Computed values

Q: What does r²SCAN give for ordered W0.5Mo0.5Pt (Pmm2)?
A: The density of states within about 0.2 eV of the Fermi energy is 0.632 states/eV per atom, the mean Fermi speed is 4.053 10⁵ m/s, the direction-averaged ωp is 5.147 eV and the ρ0λ averaged over transport directions is 10.33 10⁻¹⁶ Ω m².

Q: What does LDA give for Au2PtBa3Sb3 (R32)?
A: The density of states within about 0.2 eV of the Fermi energy is 0.238 states/eV per atom.

Task: estimate the HSE06 result for CoNiGeSi3 (R3m).
Answer: density of states within about 0.2 eV of the Fermi energy 0.155 states/eV per atom, G_VRH 68.90 GPa, Hill-averaged Young's modulus 182.4 GPa, single-crystal elastic constant C11 286.6 GPa, single-crystal elastic constant C12 123.8 GPa and single-crystal elastic constant C13 112.1 GPa

Q: What does r²SCAN give for Mo2P3 (P-6m2) (+0.75% biaxial strain parallel to (0001))?
A: The density of states within about 0.2 eV of the Fermi energy is 0.189 states/eV per atom, the total energy per atom referenced to zero strain is 1.566 meV per atom and the mean in-plane stress (negative in compression) is 2.087 GPa.

Task: estimate the HSE06 result for InGa2N2Sb (Cm) (remark: doubtful: it relaxed to a cell whose proportions differ from the given one's by over 8%).
Answer: density of states within about 0.2 eV of the Fermi energy 0.133 states/eV per atom

Q: What does HSE06 give for PtCoO2 (R-3m) (+4.5% shear strain between [1-100] and [11-20])?
A: The density of states within about 0.2 eV of the Fermi energy is 0.064 states/eV per atom, the total energy per atom referenced to zero strain is 4.275 meV per atom and the τ_shear is 4.107 GPa.

Task: estimate the HISS result for In2GaZnAu4Eu2 (C222).
Answer: density of states within about 0.2 eV of the Fermi energy 0.403 states/eV per atom, spin polarisation of the electronic states near the Fermi level 0.08 % and maximum spin magnetic moment on a single atom 7.000 Bohr magnetons

Q: What does AM05 give for Ni2SrAs2 (I4/mmm) (remark: doubtful: it relaxed to a cell whose proportions differ from the given one's by over 8%)?
A: The density of states within about 0.2 eV of the Fermi energy is 0.538 states/eV per atom.